Computed values

At the transition-state theory on optB88-vdW//r2SCAN+rVV10 (no better than guessing on published processes) level, the initial uptake of dichlorobis(cyclopentadienyl)hafnium after the inhibitor aniline (100 Pa; a layer with a one-molecule gap in each cell wherever it stays) on bare W(110) vs. amorphous Si$_3$N$_4$, NH$_2$ and NH densities 4.3 and 4.3 nm⁻² (at 10 Pa precursor) (remark: r2SCAN+rVV10 missed its lab check on sticking probabilities; first steps on ideal surfaces, not a film's selectivity; one patch of a glass that a learned potential made; the reference surface relaxed to a lower form; the slab has a lower form; this approach missed its lab check on selectivity; uptake on W(110) may be too high) shows a log10 of the uptake rate on W(110) over that on Si3N4 (150 °C) of 6.0.